DFT results

According to HSE06, BePd3 [Cmcm, #63] (remark: not checked against measurements) has a product ρλ of resistivity and mean free path (constant mean free path, along a) of 9.84 ×10⁻¹⁶ Ω m², a product ρλ of resistivity and mean free path (constant mean free path, along b) of 12.5 ×10⁻¹⁶ Ω m², a product ρλ of resistivity and mean free path (constant mean free path, along c) of 14.5 ×10⁻¹⁶ Ω m² and a product ρλ of resistivity and mean free path (constant mean free path, averaged over directions) of 12.0 ×10⁻¹⁶ Ω m². At the TASK level, CaAu2 [Imma] (remark: not checked against measurements) shows a product ρλ of resistivity and mean free path (constant mean free path, along a) of 13.6 ×10⁻¹⁶ Ω m², a product ρλ of resistivity and mean free path (constant mean free path, along b) of 23.3 ×10⁻¹⁶ Ω m², a product ρλ of resistivity and mean free path (constant mean free path, along c) of 14.6 ×10⁻¹⁶ Ω m² and a product ρλ of resistivity and mean free path (constant mean free path, averaged over directions) of 16.2 ×10⁻¹⁶ Ω m². At the HSE06 level, CaCuSn [Imm2, #44] (r2SCAN structure, axes a < c < b) shows a product ρλ of resistivity and mean free path (constant mean free path, along a) of 16.8 ×10⁻¹⁶ Ω m², a product ρλ of resistivity and mean free path (constant mean free path, along b) of 39.0 ×10⁻¹⁶ Ω m², a product ρλ of resistivity and mean free path (constant mean free path, along c) of 39.8 ×10⁻¹⁶ Ω m² and a product ρλ of resistivity and mean free path (constant mean free path, from the conductivity's mean over directions) of 27.2 ×10⁻¹⁶ Ω m². At the HSE06 level, La3Cd2As6 [C2/m] (r2SCAN structure, axes b < c < a) shows a product ρλ of resistivity and mean free path (constant mean free path, from the conductivity's mean over directions) of 35.8 ×10⁻¹⁶ Ω m².